DFT results

| Crystal | Space group | System | Method | Result |
|---|---|---|---|---|
| MgCdInBi | #47 | -2.4% uniaxial strain along [001], other dimensions held | mBEEF | calculated energy gap 0.0 eV |
| Nb2Pd3 | #71 | -3% uniaxial strain along [010] | r2SCAN | length of lattice vector a 2.820 Å; b 3.877 Å; cell length c 14.43 Å; theoretical density 10.64 g cm⁻³; mean nearest-neighbor separation 2.764 Å; minimum first-shell distance around Nb 2.750 Å |